cleavage of the Al-O bond in Al(OH)2(H2O)-OSi(OH)3 (a model cluster for Al silicate) by aqueous HF, 3 additional explicit H₂O, etchant at 1 mol L⁻¹, path starting with binding of the new group at the metal center; ωB97M-V/C-PCM//B3LYP-D4 (remark: this method missed its lab check; the change with temperature is unreliable; the metal has fewer neighbors than in many solids, so may react far more easily than its film; the metal may hold too few waters; ωB97M-V's barriers on metals are below measured ones; forms with a further bridge, which can be much lower, were left out); log10 of the per-bond transition state theory rate in s⁻¹ at 80 °C in 1 M etchant 5.6
the aqueous cleavage of the Si-N bond of Si(NH2)F2-NHSiH3 (a cluster model of silicon nitride) by H2F3⁻, 3 further explicit waters, etchant at 1 mol/L, associative path; ωB97M-V/C-PCM//B3LYP-D4 (remark: this method missed its lab check; the change with temperature is unreliable; another path, with a much lower barrier, may be taken instead; ωB97M-V's Si-N barriers are far below those from measured etch rates); log10 of the per-bond transition state theory rate in s⁻¹ at 80 °C in 1 M etchant 4.6
aqueous cleavage of the Si-C bond of Si(OH)2-CH2 in the ring Si(OH)2CH2(SiH2CH2) (a cluster model of SiC or SiCO) by water, in neat water with 3 additional explicit waters, direct route without adduct formation; DLPNO-CCSD(T)/CBS//B3LYP-D4 plus ωB97M-V/SMD solvation (remark: this method missed its lab check; the change with temperature is unreliable); log₁₀(k_TST/s⁻¹) per bond (pure H₂O, 80 °C) -8.0; log₁₀(k_TST/s⁻¹) per bond (pure H₂O, 160 °C) -5.9
cleavage of the Si-H bond of SiH2(GeH3)-H (a cluster model of SiGe) by HF with H3O⁺ in aqueous solution, microsolvated by 3 additional H2O, c(preassociated etchant) = 1 mol/L, direct path without an adduct; r2SCAN-D4/SMD//B3LYP-D4 (remark: this method missed its lab check; the change with temperature is unreliable); log10 of the reaction rate per bond in 1/s from the Eyring equation at 80 °C with the preassociated etchant complex at 1 M -1.3
the aqueous oxidation of the Ge-Ge bond of Ge(GeH3)2(OH)-GeH3 (a cluster model of germanium) by H2O2 with HCl, 3 further explicit waters, etchant at 1 mol/L, its parts already together, one-step oxidation; r2SCAN-D4/SMD//B3LYP-D4 (remark: this method missed its lab check; the change with temperature is unreliable; another saddle is lower in this method; ωB97M-V's barriers for Ge and SiGe are far above those from measured etch rates); log10 of the reaction rate per bond in 1/s from the Eyring equation at 80 °C with the preassociated etchant complex at 1 M -5.9
rupture of the silicon–oxygen bond of the low-k organosilicate model compound Si(CH3)(OH)2-OSiH3 by H3PO4 in an aqueous medium, with 2 extra explicit water molecules and 1 M etchant, via an associative route; ωB97M-V/C-PCM//B3LYP-D4 (remark: this method missed its lab check; the change with temperature is unreliable); log10 of the per-bond transition state theory rate in s⁻¹ at 80 °C in 1 M etchant -0.1; log10 of the per-bond transition state theory rate in s⁻¹ at 160 °C in 1 M etchant 0.6
Zr-O bond scission in ZrF3-OSi(OH)3 (Zr silicate cluster model) by aqueous HF in the presence of H3O⁺, 3 additional explicit water molecules, 1 M preassociated etchant, incoming ligand binds to the metal first; ωB97M-V/C-PCM//B3LYP-D4 (remark: this method missed its lab check; the change with temperature is unreliable; the metal has fewer neighbors than in many solids, so may react far more easily than its film; the metal may hold too few waters; ωB97M-V's barriers on metals are below measured ones; forms with a further bridge, which can be much lower, were left out); log10 of the reaction rate per bond in 1/s from the Eyring equation at 80 °C with the preassociated etchant complex at 1 M 8.7
OH⁻-induced splitting of the Sc–O bond in a water-solvated scandium silicate cluster (Sc(OH)2(H2O)-OSi(OH)3), hydrolysis in 1 M etchant with 3 extra explicit solvent waters; PBE0-D3(BJ)/SMD//B3LYP-D4 (remark: this method missed its lab check; the change with temperature is unreliable; the metal has fewer neighbors than in many solids, so may react far more easily than its film; the metal may hold too few waters; ωB97M-V's barriers on metals are below measured ones; forms with a further bridge, which can be much lower, were left out); log10 of the per-bond transition state theory rate in s⁻¹ at 80 °C in 1 M etchant 6.5
aqueous cleavage of the Hf-O bond of Hf(OH)3-OTi(OH)3 (a cluster model of doped or mixed HfO2) by F⁻, 3 additional explicit H₂O, etchant at 1 mol L⁻¹, path starting with binding of the new group at the metal center; PBE0-D3(BJ)/SMD//B3LYP-D4 (remark: this method missed its lab check; the change with temperature is unreliable; the metal has fewer neighbors than in many solids, so may react far more easily than its film; the metal may hold too few waters; ωB97M-V's barriers on metals are below measured ones; forms with a further bridge, which can be much lower, were left out); log10 of the per-bond transition state theory rate in s⁻¹ at 80 °C in 1 M etchant 3.3
the aqueous cleavage of the Si-O bond of Si(C6H5)(OH)2-OSiH3 (a cluster model of a low-k film or a silane's monolayer) by water, 3 further explicit waters, in pure water, associative path; LC-ωPBE-D3(BJ)/SMD//B3LYP-D4 (remark: this method missed its lab check; the change with temperature is unreliable); log₁₀(k_TST/s⁻¹) per bond (pure H₂O, 80 °C) -1.0; log₁₀(k_TST/s⁻¹) per bond (pure H₂O, 160 °C) -0.2
the aqueous cleavage of the Ge-Si bond of GeH(OH)2-SiH3 (a cluster model of SiGe) by HF2⁻ with NH4⁺, 3 further explicit waters, etchant at 1 mol/L, its parts already together, associative path; LC-ωPBE-D3(BJ)/SMD//B3LYP-D4 (remark: this method missed its lab check; the change with temperature is unreliable; ωB97M-V's barriers for Ge and SiGe are far above those from measured etch rates); log10 of the reaction rate per bond in 1/s from the Eyring equation at 80 °C with the preassociated etchant complex at 1 M -13.6
aq. H2O2 oxidation of Al(OH)2(H2O)-SbH2 (Al-Sb bond, AlSb cluster model), 3 additional explicit water molecules, 1 M etchant, stepwise oxidation; ωB97M-V/C-PCM//B3LYP-D4 (remark: this method missed its lab check; the change with temperature is unreliable; the metal has fewer neighbors than in many solids, so may react far more easily than its film; the metal may hold too few waters; ωB97M-V's barriers on metals are below measured ones); log10 of the per-bond transition state theory rate in s⁻¹ at 80 °C in 1 M etchant 6.9
aqueous-phase H2O2 oxidation of the Si(OH)3-SiH2OH cluster model of Si at its Si-Si bond, 3 additional explicit water molecules, 1 M etchant, stepwise oxidation; LC-ωPBE-D3(BJ)/SMD//B3LYP-D4 (remark: this method missed its lab check; the change with temperature is unreliable); log10 of the per-bond transition state theory rate in s⁻¹ at 80 °C in 1 M etchant -6.6
aqueous-phase Si–Cl cleavage through HF attack on a Si(SiH3)3–Cl cluster representing silicon after halogen etching, 1 additional explicit water molecule(s), etchant 1 mol/L, associative pathway; ωB97M-V/C-PCM//B3LYP-D4 (remark: this method missed its lab check; the change with temperature is unreliable); log10 of the per-bond transition state theory rate in s⁻¹ at 80 °C in 1 M etchant 2.4
aqueous cleavage of the Si-O bond of Si(C(CH3)3)(OH)2-OSiH3 (a cluster model of a low-k film or a silane's monolayer) by HF with H3O⁺, explicit solvation by 3 extra waters, 1 molar etchant in preassociated form, associative channel; ωB97M-V/C-PCM//B3LYP-D4 (remark: this method missed its lab check; the change with temperature is unreliable); log10 of the reaction rate per bond in 1/s from the Eyring equation at 80 °C with the preassociated etchant complex at 1 M 0.1
aqueous PAA/HF oxidation of the edge SiHF-Si bond on an H-terminated Si10 cage representing Si(100), 3 additional explicit water molecules, 1 M preassociated etchant, stepwise oxidation; PBE0-D3(BJ)/SMD//B3LYP-D4 (remark: this method missed its lab check; the change with temperature is unreliable); log10 of the reaction rate per bond in 1/s from the Eyring equation at 80 °C with the preassociated etchant complex at 1 M 1.5